According to rev-vdW-DF2, the band of the antisymmetric Hf-O stretch of O bonded to three Hf (mixed with the Hf-O stretch of O bonded to two Hf; the 3rd highest in wavenumber of 3 such; one mode per cell) at the reacting site after the step O-H* + (O)2HfCl2* → (O)3HfCl* + HCl (earlier: HfCl4 binds at O-H and loses Cl as HCl, then the grafted group loses Cl as HCl to another O-H; one surface proton had also moved) on hydroxylated monoclinic HfO2(001), with 7.6 bridging OH per nm² (1.1 nm² cell) (remark: such values missed their lab check in r2SCAN+rVV10; the product may have lower forms) has a vibrational frequency in the harmonic approximation of 619 cm-1.
At the r2SCAN+rVV10 level, the band of the antisymmetric Ru-C stretch of CH2 bonded to three Ru (the lower in wavenumber of 2 such; one mode per cell) at the reacting site after the step Me* → CH2* + H* (earlier: Me is adsorbed alone) on Ru(0001) with no preadsorbed species (1.0 nm² cell) (remark: such values missed their lab check in r2SCAN+rVV10; the product may have lower forms) shows a vibrational frequency in the harmonic approximation of 347 cm-1 and a harmonic band position after H → D exchange of 315 cm-1.
At the PBEsol level, the band of the Si-O stretch of OH bonded to Si (mixed with the bend of OH bonded to Si; motion of the slab's own bonds; 6 modes per cell) at the reacting site before the step O-H* + SiMe3(NC4H8) → O-SiMe2(NC4H8)* + CH4 on α-cristobalite SiO2(101) with 4.9 single silanols per nm² (1.6 nm² cell) (remark: such values missed their lab check in r2SCAN+rVV10) shows an intensity-weighted mean harmonic frequency of 906 cm-1.
At the PBEsol level, the band of the bend of SiH bonded to four Mo (the lower in wavenumber of 2 such; one mode per cell) at the reacting site after the step SiH3* → SiH2* + H* (earlier: SiH4 dissociates at its bond to H) on bare Mo(110) (1.1 nm² cell) (remark: such values missed their lab check in r2SCAN+rVV10; the product may have lower forms) shows a vibrational frequency in the harmonic approximation of 444 cm-1.
According to PBEsol, the band of the Ir-O stretch of O bonded to Ir and Mo (2 modes per cell) at the reacting site before the step MoO2Cl* → MoO2* + Cl* (earlier: MoO2Cl2 dissociates at its bond to Cl) on Ir(111) with no preadsorbed species (1.0 nm² cell) (remark: such values missed their lab check in r2SCAN+rVV10) has an intensity-weighted mean harmonic frequency of 379 cm-1.
According to PBEsol, F on S's site next to N on S's site in 2H-MoS2 (P63/mmc) (2H polytype, at the measured lattice, charge 0, C3v symmetry, local vibrational mode: the 2nd highest of 3, 2-fold degenerate) has a vibrational frequency in the harmonic approximation of 608 cm-1.
At the rev-vdW-DF2 level, the band of the rock of CH3 bonded to N (the 2nd highest in wavenumber of 3 such; one mode per cell) at the reacting site after the step Si-H* + Mo(NtBu)2(NMe2)2 → Si-Mo(NtBu)2(NMe2)* + HNMe2 on Si(100)-(2×1) with the dangling bond of each dimer atom saturated by H (1.2 nm² cell) (remark: the product may have lower forms) shows a vibrational frequency in the harmonic approximation of 1102 cm-1.
At the HSE06 level, C on Ge's site next to Ga on Ge's site in diamond-cubic Ge (Fd-3m) (at the measured lattice, charge -1, C3v symmetry, local vibrational mode: the 2nd highest of 2) shows a harmonic vibrational frequency (64-site supercell, single k-point) of 543 cm-1.